Simulation summary

| crystal | space group | system | theory | remark | substitution energy [eV] |
|---|---|---|---|---|---|
| Nb3WMo4 | P4/mmm | Bi substituting for W, 1 in 4 | BLYP | doubtful: it includes the strain energy of another functional's geometry | 3.4 |
| Sr3GeO5 | I4/mcm | B substituting for Ge, 1 in 4 | r2SCAN+D3(BJ)-ATM | - | 0.1 |